We ran r²SCAN on KFeF3 (I4/mcm) and found that its largest altermagnetic band splitting is 0.03 eV, its mean altermagnetic spin-splitting energy ⟨ΔE⟩ is 0.010 eV and its energy of the lowest non-altermagnetic order relative to the lowest altermagnetic order is 12.4 meV per magnetic atom.